First-principles data

crystal; symmetry; system; theory; remark; smallest-magnitude principal value of the ²⁹Si hyperfine tensor [MHz]; intermediate-magnitude principal value of the ²⁹Si hyperfine tensor [MHz]; silicon-29 hyperfine interaction along the principal axis of strongest coupling [MHz]
Si; -; substitutional Au neighboring substitutional Ga, charge 0, spin 1, about C3v symmetry, nucleus: Si with 4 Si at 2.36 to 2.37 Å, 5.82 Å from the atom with the most spin, mean of 3 alike; HSE06; "the ground state is unsure; the isotropic part lacks core polarization"; -4.23; -4.38; -8.62
4H-SiC; P63mc, hexagonal; Be-for-Si substitution neighboring a F-for-C substitution, 4H polytype, charge 0, spin 1/2, on the hexagonal site of Si and the quasi-cubic site of C, about C1 symmetry, nucleus: Si with 4 C at 1.84 to 1.91 Å, 3.12 Å from the atom with the most spin; HSE06; "this charge is never the stable one; the isotropic part lacks core polarization"; -73.6; -73.8; -77.7
alpha-quartz SiO2; -; Al-for-Si substitution neighboring a S-for-O substitution, charge +2, spin 1/2, about C1 symmetry, nucleus: Si with 3 O at 1.58 to 1.59 Å and 1 S at 2.35 Å, 2.35 Å from the atom with the most spin; HSE06; the isotropic part lacks core polarization; 18.4; 19.0; 20.9